DFT results

| Formula | Space group | System | Functional | Remark | Result | expt. |
|---|---|---|---|---|---|---|
| YSc₂In₂N₅ | C2/m | (100) surface, 14.0 Å film | DFT (PBEsol) | - | calculated band-gap energy 0.00 eV | - |
| SrSn2Pb | P4/mmm | - | MACE-MPA-0 (machine-learned potential) | - | G_VRH 18.43 GPa; E_Hill 47.04 GPa; maximum phonon frequency at Γ (simulation cell) 119.9 cm⁻¹; Voigt-Reuss-Hill Poisson ratio ν_VRH 0.276; speed of sound (longitudinal, polycrystalline) 2.848 km/s; transverse sound velocity v_t of the polycrystalline aggregate 1.584 km/s | - |
| B2 ZrRu | - | (110) surface, 18.3 Å film | r2SCAN meta-GGA | - | workfunction 4.19 eV | - |
| Cd₂ZnSSe₂ | Cm | - | DFT (PBE) | - | a 13.91 Å; unit-cell parameter b 4.197 Å; unit-cell edge length c 5.973 Å; mass per unit volume 5.053 g/cm³; mean nearest-neighbour distance 2.475 Å; interaxial angle β in the conventional cell 115.2 ° | - |
| Cd₃CoSe₄ | Amm2 | - | PET-OMat-S (machine-learned potential) | - | B_0 46 GPa | - |
| CuGaSSe | Cc | (010) surface, 15.4 Å film | DFT (PBEsol) | - | surface energy per unit area 0.47 J/m2 | - |
| BaSnS2 | P21/c | - | HSE06@PBE | - | calculated band-gap energy 2.33 eV | band gap = 2.4 eV (monoclinic) |
| hexagonal germanium oxide | - | - | r2SCAN meta-GGA | doubtful: it includes the strain energy of another functional's geometry | formation enthalpy -1.74 eV atom⁻¹ | formation enthalpy = -551 kJ/mol (hexagonal, 298 K) |
| InGa₂Al₃N₆ | P3m1 | Pb dopant on an Al site (site 1 of 3), 1 in 9 | DFT (PBE) | doubtful: it includes the strain energy of another functional's geometry | substitution energy E_sub 5.35 eV | - |
| LaPd2Zn | P63/mmc | - | DFT (PBEsol) | - | formation enthalpy -0.72 eV atom⁻¹ | - |
| TiSi₃C₄ | P3m1 | (11-20) surface, 4.7 Å film | DFT (PBE) | - | workfunction 4.65 eV | - |
| calcite-type vanadium(III) borate | - | - | DFT (PBE) | - | formation enthalpy -2.32 eV atom⁻¹ | - |
| Ba₂Sn | Pnma | (010) surface, 11.4 Å film | DFT (PBE) | - | conduction band minimum below the vacuum level 2.23 eV | - |
| GeBi₂Sb₂Se₇ | P3m1 | Sn dopant on a Bi site (site 1 of 2), 1 in 6 | HSE03 | doubtful: the step to a band edge, which was taken from another method's bands, may not hold here | calculated energy separation between the highest filled and lowest empty states 0.000 eV | - |
| Ta2Si | I4/mcm | (101) surface, 9.7 Å film | PET-OMat-S (machine-learned potential) | - | surface energy per unit area 2.52 J/m2 | - |
| chalcopyrite MgSiN2 | I-42d | neutral N interstitial, 32-atom cell, from the pure elements | DFT (PBEsol) | - | formation energy 4.01 eV | - |